compound; case; functional; remark; result
amorphous SiO2 with 1.4 free OH per nm²; etch step (*O)3SiF + HF(g) → (*O)2SiF2 + *OH (HF breaking the Si-O back bond), at the Si that starts bonded to F at 1.58, O at 1.62, O at 1.64 and O at 1.66 Å, whose 1.66 Å bond breaks, 1.45 nm² cell; HSE06-D3(BJ)//r²SCAN+rVV10 with a CCSD(T) cluster correction; "r2SCAN+rVV10 missed its lab check on barriers; one patch of a glass that a learned potential made; one site of one small amorphous model; the surface is metastable, as it has a lower form"; "ΔE‡ relative to the adsorbed reactants 1.01 eV; barrier height relative to the separated reactants 0.61 eV; Ea,rev 2.48 eV"
Si-doped antipolar orthorhombic Pbca ZrO2 with 6.25% of the cation sites occupied by Si; epitaxial constraint: polar phase (001), biaxial strain +1%, orientation of lowest energy for this phase, 1 SQS, Zr30Si2O64; r2SCAN; not checked against measurements; "shortest pseudocubic lattice parameter 4.973 Å; intermediate pseudocubic lattice constant 5.110 Å; longest pseudocubic lattice constant 5.382 Å"
MeNH2 adsorbed on bare RuAl(110); coverage 1.00 per nm², intact; r²SCAN+rVV10; this method missed its lab check; binding energy to the surface (negative if bound) -1.36 eV
CH3N(CH3)CHCHN(CH3)CH3(ads) on Co(0001); -; detailed balance with unit sticking on rev-vdW-DF2; this method missed its lab check on binding energies; "log10 of the desorption rate constant in s⁻¹ at 200 °C -0.9; log10 of the desorption rate constant in s⁻¹ at 300 °C 2.7; log10 of the desorption rate constant in s⁻¹ at 400 °C 5.2"